Calculated properties

Hf4SiC [Imma, no. 74]
functional: r²SCAN
remark: doubtful: it includes the strain energy of another functional's geometry
heat of formation: -0.4 eV per atom

PbZn6S7 [R3m, no. 160]
functional: PET-OMat-S (machine-learned potential)
remark: without LO-TO splitting
ω_max(Γ): 329 cm⁻¹

SrZnSi2O6 [C2/c]
functional: HSE06@PBE
calculated Eg (direct): 6.248 eV

Ni2AuAg [P2/m, no. 10]
functional: EAM (force field)
remark: without LO-TO splitting
ω_max(Γ): 231 cm⁻¹

CoNiAl2 [P4/mmm, no. 123], at 4 GPa
functional: MEAM (force field)
remark: doubtful: it relaxed to a cell whose proportions differ from the given one's by over 8%
cell volume per atom: 12 Å3/atom

InB3Sb4 [R3m, no. 160]
functional: PET-OMAD-S (machine-learned potential)
elastic tensor component C44: 7.44 GPa
Poisson's ratio (Voigt–Reuss–Hill average): 0.362

BaSr2Ti2SnO9 [P3m1, no. 156], +3% biaxial strain in the (11-20) plane
functional: GGA-PBE
cell volume per atom: 14 Å3/atom

β-Lu2Si2O7, +2% biaxial strain in the (010) plane, other dimensions held
functional: GGA-PBEsol
strain energy per atom: 10.63 meV/atom
mean in-plane stress σ∥ (positive = tensile): 6.972 GPa

SnSe, 2D sheet
functional: r²SCAN
remark: doubtful: it relaxed to a cell whose proportions differ from the given one's by over 8%
valence band maximum below the vacuum level: 4.8 eV

3C-BaRuO3
functional: GGA-PBEsol
density of states within about 0.4 eV of the Fermi energy: 0.634 states/eV per atom
degree of spin polarisation around EF: 0.33 %
highest spin moment of any atom: 1.006 Bohr magnetons

Ta3SbN4O4 [Cm, no. 8]
functional: rSCAN
remark: doubtful
orientationally averaged effective hole mass (harmonic average): 1.172 m0

InSb3Se2Te4 [Cm, no. 8]
functional: PET-MAD-S 1.6 (machine-learned potential)
cell volume per atom: 32 Å3/atom

InGaO3 [P63/mmc, no. 194], +1.6% biaxial strain in the (0001) plane
functional: LDA
calculated band gap: 1.6 eV
experimental value: unstrained InGaO3 (β-Ga2O3 type, C2/m): band gap = 3.3 eV (approximate)

InAl3N4 [P3m1, no. 156], +2% biaxial strain in the (0001) plane
functional: HSE06@PBE
calculated band gap: 2.4 eV

MnCu3 [Cmmm, no. 65], +1.5% uniaxial strain along [010]
functional: LDA
remark: not the ground state
calculated band gap: 0.0 eV

CoNiGeSi [Pmn21, no. 31], -1.2% biaxial strain in the (001) plane
functional: GGA-PBE
density of states within about 0.2 eV of the Fermi energy: 0.395 states/eV per atom
strain energy per atom: 3.266 meV/atom
mean in-plane stress σ∥ (positive = tensile): -3.368 GPa

PbTe, 2D sheet
functional: BLYP
mean in-plane stiffness (2D Young's modulus): 36.59 N/m

VW4Ge3Si7 [Cm, no. 8], -3.6% biaxial strain in the (100) plane, other dimensions held
functional: PET-OMat-S (machine-learned potential)
strain energy per atom: 62.88 meV/atom
mean in-plane stress σ∥ (positive = tensile): -22.01 GPa

SiGe [R-3m, no. 166]
functional: GGA-PBE
orientationally averaged effective hole mass (harmonic average): 0.086 m0

Fe2PtMn9 [P4/mmm], -3% uniaxial strain along [100]
functional: LDA
cell volume per atom: 10 Å3/atom

ScInAl2N4 [I-4, no. 82]
functional: PW91
remark: doubtful: it includes the strain energy of another functional's geometry
heat of formation: -1.1 eV per atom

GaTe, sheet
functional: HSE06@PBE
calculated band gap: 2.2 eV

ZrTiN2 [R-3m], +2% biaxial strain in the (0001) plane
functional: GGA-PBEsol
a-axis lattice constant: 3.171 Å
unit-cell edge length c: 14.92 Å
volumetric mass density: 6.409 g/cm³
average nearest-neighbour interatomic distance: 2.193 Å
d_min(Zr–first shell): 2.256 Å
distance from Zr to its farthest first-shell neighbor: 2.256 Å

Cd3Hg3Se2Te4 [P3m1, no. 156]
functional: PBE+D3(BJ)
remark: doubtful: it includes the strain energy of another functional's geometry
heat of formation: -0.3 eV per atom